First-principles data

compound  space group  system  theory  remark  defect formation energy [eV]
CrMgF₆  P312  Crᵢ×, 24-atom host supercell, chemical potentials taken from the elemental phases  HSE06  doubtful: it includes the strain energy of another functional's geometry  -7.97
BaSrPBr  R3m  neutral Sr vacancy, 28-atom cell, from the pure elements  PET-OMat-S (machine-learned potential)  -  4.42